Simulation summary

Q: What does rev-vdW-DF2 give for the reaction MoCl4* + Si* → MoCl3* + SiCl* on Mo(321) precovered with 5.4 Si per nm² (1.11 nm² cell)?
A: The length of the breaking Mo-Cl bond in the transition state is 2.99 angstrom, the forming Cl-Si bond distance at the TS is 2.23 angstrom, the imaginary frequency of the transition state (magnitude, rigid slab) is 78 cm-1, the net Bader charge of the adsorbate at the transition state is -1.18 e and the zero-point energy correction to the forward activation energy is 0.00 eV.